Compound	Space group	System	Method	Remark	Result
hexagonal WCu₂	P6/mmm, No. 191	constrained to the TiCu₂ lattice	r²SCAN	doubtful	average vF 2.840 10⁵ m/s; Drude plasma energy ħω_p averaged over directions 4.961 eV; ωp ∥ c 6.331 eV
tetragonal Pd₂AgZn	P4/mmm, No. 123	-	r²SCAN	doubtful	average vF 10.24 10⁵ m/s
rhombohedral CuSn₂Sb	R3m, No. 160	-	r2SCAN+SOC	doubtful	average vF 8.722 10⁵ m/s
SrPb2Bi	P4/mmm	-	r²SCAN	-	average vF 6.353 10⁵ m/s
tetragonal Pd₂PtSn	P4/mmm, No. 123	(001)-plane biaxial strain: -4.5%, cell clamped out of plane	vdW-DF2	-	average vF 2.200 10⁵ m/s; strain energy per atom 66.93 meV per atom; average in-plane stress (tensile positive) -14.59 GPa
tetragonal Ca₂AgIn	P4/mmm, No. 123	-	LDA	doubtful	average vF 4.624 10⁵ m/s
tetragonal MgAg₂Sn	P4/mmm, No. 123	-	rev-vdW-DF2	doubtful	average vF 10.60 10⁵ m/s
hexagonal ZrGa₂	P6/mmm, No. 191	under +3% shear between [0001] and [112̄0]	r2SCAN+SOC	doubtful	average vF 4.683 10⁵ m/s
omega-titanium	-	uniaxial [11̄00] strain of -2.4%	AM05	-	average vF 2.253 10⁵ m/s
PdNiAuIn	Pmmm	-3% biaxial strain in the (001) plane	OFR2	doubtful	average vF 4.322 10⁵ m/s
NiAs-type titanium monoselenide	P6₃/mmc, No. 194	(112̄0)-plane biaxial strain: +2%, cell clamped out of plane	HISS	doubtful	average vF 3.239 10⁵ m/s
monoclinic Cu₂AgZn	Pm, No. 6	-	r²SCAN	doubtful	average vF 10.54 10⁵ m/s
InSnSb	P3m1	-1.5% uniaxial strain along [0001]	LAK	doubtful	average vF 7.401 10⁵ m/s
tetragonal BaSr₂Zn	P4mm, No. 99	-	HSE06	doubtful	average vF 2.267 10⁵ m/s
cubic Ca₃Zn	Pm3̄m, No. 221	-	LDA	doubtful	average vF 2.370 10⁵ m/s
tetragonal PtCdAgZn	P4mm, No. 99	constrained to the PtAuAgZn lattice	HSE03+SOC	doubtful	average vF 9.892 10⁵ m/s
tetragonal Y₂PdAg	P4/mmm, No. 123	-	BLYP+U	doubtful	average vF 4.452 10⁵ m/s
tetragonal PdNi₂Zn	P4/mmm, No. 123	-	r²SCAN	doubtful	average vF 3.620 10⁵ m/s
cubic Nb₂CrCu	Fm3̄m, No. 225	-	vdW-DF-C09	doubtful	average vF 3.508 10⁵ m/s
tetragonal ZrZnAl₂	P4/mmm, No. 123	-	r²SCAN	doubtful	average vF 8.604 10⁵ m/s
L12 TiPd₃	-	+1.5% equibiaxial strain in (111)	AM05	-	average vF 1.985 10⁵ m/s; strain energy per atom 8.025 meV per atom; average in-plane stress (tensile positive) 5.802 GPa
TaPd2Zn	P4/mmm	-	LDA (VWN)	doubtful	average vF 5.464 10⁵ m/s
tetragonal AuSn₂In	I4/mmm, No. 139	constrained to the AuAg₂In lattice	PBEsol	doubtful	average vF 13.91 10⁵ m/s
cubic CdLaAuGa	F4̄3m, No. 216	-	WC	doubtful	average vF 8.387 10⁵ m/s